DFT results

Compound & Case & Method & Remark & Result \\
\hline
Ge on (110) Si with Se substitution for either Ge or Si at the interface & 0.8×10¹⁴ atoms/cm² & DFT-r2SCAN & - & dopant segregation energy (interface minus Si bulk) -0.11 eV; dopant segregation energy (interface minus Ge bulk) 0.06 eV \\
CaHfO$_{3}$/YSc$_{x}$Lu$_{1-x}$O$_{3}$ (x = 0.75) heterojunction, pseudomorphic on YSc$_{0.75}$Lu$_{0.25}$O$_{3}$(001) & - & a dielectric-dependent hybrid + SOC & this method failed a lab check: barrier for electrons & E$_{c}$(second layer) - E$_{c}$(first layer) 0.543 eV \\
brownmillerite Ba$_{2}$In$_{2}$O$_{5}$(100) contacted by cubic Ti$_{2}$C(100) & - & r2SCAN+rVV10 with HSE06 band edges & this method failed a lab check: a barrier's change between two metals on one substrate & n-SBH -0.65 eV; p-SBH 2.83 eV \\
Ir$_{3}$Ba/ZrO$_{2}$ stack & - & r2SCAN with HSE06 band edges & a learned potential made the glass; doubtful & p-SBH 4.286 eV \\
Ti$_{5}$Si$_{3}$ on a Si(111) substrate, with Mg segregation & - & DFT-r2SCAN & - & interfacial energy 0.94 J/m² \\
cubic CdS(110)/tetragonal ZrO$_{2}$(100) junction & - & r2SCAN+rVV10 with HSE06 band edges & - & E$_{v}$(film) - E$_{v}$(substrate) 1.66 eV; E$_{c}$(film) - E$_{c}$(substrate) -1.92 eV \\
orthorhombic Sr$_{2}$Sn(100)/rhombohedral Sr$_{3}$P$_{2}$O$_{8}$(01$\bar{1}$5) junction & - & r2SCAN+rVV10 with HSE06 band edges & - & E$_{v}$(film) - E$_{v}$(substrate) 5.14 eV; E$_{c}$(film) - E$_{c}$(substrate) -1.87 eV \\
RhPb$_{2}$ on a GaSb(110) substrate & - & DFT-r2SCAN & - & interfacial energy 0.42 J/m² \\
Fd-3m ZnGa2O4(110) on Fm-3m Ni(110) & - & r2SCAN+rVV10 & this method missed its lab check & static dielectric constant κ of the film's parent bulk crystal perpendicular to the interface 10.5; clamped-ion bulk permittivity of the film material in the film thickness direction 3.87 \\
monoclinic AlGa$_{3}$N$_{4}$(010) [wurtzite (11-20)]/cubic AlAs(110) junction & - & r2SCAN+rVV10 with HSE06 band edges & - & E$_{v}$(film) - E$_{v}$(substrate) -1.16 eV; E$_{c}$(film) - E$_{c}$(substrate) 0.59 eV \\
hexagonal Pr(0001)/hexagonal AlN(10$\bar{1}$0) & - & r2SCAN+rVV10 & this method failed a lab check: work of separation & work of separation W$_{sep}$ 2.38 J/m² \\
Fm-3m TaN(100) on P63/mmc Zr(10-11) & - & r2SCAN+rVV10 & - & work of separation W$_{sep}$ 3.84 J/m²; minimum interfacial distance 2.21 Å; contact potential difference Φ(film) − Φ(substrate) -0.81 eV \\
Cr(110) coating on KCl(110) & - & r2SCAN+rVV10 & this method failed a lab check: a work of adhesion's change between two substrates & work of separation W$_{sep}$ 0.60 J/m²; work of adhesion W$_{ad}$ (at most 2γ_metal) 0.60 J/m²; contact angle θ 144 ° \\
In$_{x}$Al$_{1-x}$As (x = 0.5625)/In$_{0.375}$Al$_{0.625}$As$_{0.8125}$Sb$_{0.1875}$ heterojunction, pseudomorphic on InP(001) & - & HSE06 + SOC & - & E$_{c}$(second layer) - E$_{c}$(first layer) 0.265 eV; E$_{v}$(first layer) - E$_{v}$(second layer) -0.155 eV; theoretical bandgap of the first layer 1.293 eV; theoretical bandgap of the second layer 1.403 eV \\
F-43m BP(100) on Pnma GeS(100) & - & r2SCAN+rVV10 with HSE06 band edges & - & E$_{v}$(film) - E$_{v}$(substrate) 0.19 eV; E$_{c}$(film) - E$_{c}$(substrate) 0.45 eV \\
Au on InGaAs2(110) & - & r2SCAN with HSE06 band edges & this method failed a lab check: a barrier's change between two contacts on one III–V crystal; this method failed a lab check: a barrier's change between two nitrides or other such compounds on Si or Ge & n-SBH 0.17 eV; p-SBH 0.34 eV \\
rock-salt LiI(100)/cubic ScAuSn(100) junction & - & r2SCAN+rVV10 with HSE06 band edges & - & E$_{v}$(film) - E$_{v}$(substrate) -2.97 eV; E$_{c}$(film) - E$_{c}$(substrate) 1.84 eV \\
C2/m ZnV2O6(001) on Pna21 ZnSiN2(100) & - & r2SCAN+rVV10 & - & work of separation W$_{sep}$ 1.78 J/m²; minimum interfacial distance 1.65 Å; interfacial dipole shift -0.39 eV \\
Pm-3m SrTiO3(100) on F-43m TmNiSb(100) & - & r2SCAN+rVV10 with HSE06 band edges & 4f levels left out & E$_{v}$(film) - E$_{v}$(substrate) -3.29 eV; E$_{c}$(film) - E$_{c}$(substrate) -0.33 eV \\
L-Mg$_{2}$NF(001)/orthorhombic Ca$_{2}$Si(100) junction & - & r2SCAN+rVV10 with HSE06 band edges & - & E$_{v}$(film) - E$_{v}$(substrate) -2.58 eV; E$_{c}$(film) - E$_{c}$(substrate) 0.41 eV \\
YPd3 on InAlP2(001) & - & DFT-r2SCAN & - & interfacial energy 0.15 J/m² \\
TaN(10$\bar{1}$1) (P$\bar{6}$2m)/tetragonal ZrO$_{2}$(100) & - & r2SCAN+rVV10 & this method failed a lab check: work of separation & work of separation W$_{sep}$ 1.89 J/m² \\
rhombohedral Ga$_{2}$O$_{3}$(10$\bar{1}$1)/tetragonal BaO$_{2}$(001) & - & r2SCAN+rVV10 & - & work of separation W$_{sep}$ 0.82 J/m²; minimum interfacial distance 1.92 Å; interfacial dipole shift 1.84 eV \\
tetragonal HfO$_{2}$(001)/cubic GaP(100) & - & r2SCAN+rVV10 & - & minimum interfacial distance 1.79 Å; interfacial dipole shift -1.15 eV \\
cubic InAs(100)/cubic CuI(100) junction, coincidence cell 2 & - & r2SCAN+rVV10 with dielectric-dependent hybrid r2SCAN band edges & not checked against measurements & E$_{v}$(film) - E$_{v}$(substrate) -0.06 eV; E$_{c}$(film) - E$_{c}$(substrate) -2.71 eV \\
In(101) on YF3(111) (β-YF3 structure) & - & r2SCAN+rVV10 & - & equilibrium interface separation d$_{eq}$ 2.27 Å \\
rhombohedral CaSnF$_{6}$(01$\bar{1}$2)/layered LiNbO$_{2}$(0001) & - & r2SCAN+rVV10 & - & work of separation W$_{sep}$ 0.72 J/m²; minimum interfacial distance 1.90 Å; interfacial dipole shift 3.51 eV \\
ZrAg on O-terminated diamond(001) & - & r2SCAN with HSE06 band edges & this method failed its lab check & n-SBH 3.15 eV; p-SBH 2.14 eV \\
NbAu$_{2}$ on a Si(111) substrate & - & DFT-r2SCAN & - & interfacial energy 0.75 J/m² \\
orthorhombic CaB$_{2}$O$_{4}$(001) contacted by CsCl-type NdZn(110) & - & r2SCAN+rVV10 with HSE06 band edges & this method failed a lab check: a barrier's change between two metals on one substrate; 4f levels left out & n-SBH 2.14 eV; p-SBH 5.08 eV \\
P-62m Pd2Si(0001) on R3m MoS2(0001) & - & r2SCAN+rVV10 with HSE06 band edges & this method failed a lab check: a barrier's change between two metals on one substrate & n-SBH 0.45 eV; p-SBH 0.96 eV \\
Ba$_{0.8}$Y$_{0.2}$O$_{1.1}$–GaN interface & - & r2SCAN with hybrid band edges & a learned potential made the glass & valence-edge offset (hole barrier) -0.155 eV \\